Calculations on Ca₄Ga₂As₂S₃ in R3̄m with r2SCAN meta-GGA yield a ρ_calc of 3.58 g/cm3, a formation energy ΔE_cp relative to the most competing phases of 1 meV atom⁻¹ and a cohesive energy per atom of 4.30 eV/atom.